* AgIn3SnP4 (space group R3m): r2SCAN+rVV10 volume 25.2 Å³/atom
* LiOsWO6 (space group R3): HSE theoretical band gap 0.72 eV
* Fe$_{2}$MnGe$_{2}$ (space group Pmma): r²SCAN formation energy -0.05 eV/atom
* SiBr$_{3}$ (space group C2/m): r2SCAN+D4 formation energy -0.84 eV/atom
* UMnBa$_{2}$O$_{6}$ (space group Fm$\bar{3}$m): r²SCAN largest atomic moment 4.06 μB, magnetisation 0.39 T, lead of parallel spins over the best other order 1 meV per magnetic atom
* CuBa$_{2}$O$_{2}$F$_{2}$ (space group I4/mmm): r²SCAN magnetic moment 0.00 μB/atom
* KPbBiCl6 (space group F-43m): r2SCAN+rVV10 formation energy -1.44 eV/atom
* Mn$_{2}$Rb$_{7}$F$_{11}$ (space group Cmmm): r2SCAN+U density 3.83 g/cm³, energy above competing phases 54 meV/atom
* Pb2PtI6 (space group C2/m): r2SCAN+rVV10 formation energy -0.45 eV/atom
* NbTaCN (space group R3m), no spin: r²SCAN shear modulus 174 GPa, Young's modulus 442 GPa
* Cu2HgSnTe4 (space group I-42m): r²SCAN magnetic moment 0.00 μB/atom
* VMnO$_{3}$-II: a study of an altermagnet's splitting in HSE06 (with r2SCAN+U's k-mesh correction) mean altermagnetic splitting in HSE06 0.012 eV